- low-density amorphous InGaZnO<sub>4</sub> (5.24 g/cm³), O atom (of a hydroxyl; neighbours Ga at 2.02 Å (which has 5 O), In at 2.06 Å (5 O); H at 0.981 Å; 0.98 Å from the defect) at interstitial H (charge +1; as a hydroxyl; nearest metals Ga at 2.5 Å, Ga at 2.6 Å, Zn at 2.6 Å, In at 2.7 Å and Ga at 2.9 Å): LAK with a full core hole on r2SCAN geometries (remark: such values missed their lab check; a learned potential made the glass) chemical shift of the O K absorption edge onset vs. the same atom with the defect absent 2.21 eV, centre-of-gravity shift of the O K-edge absorption spectrum with respect to the same atom in the defect-free cell 1.09 eV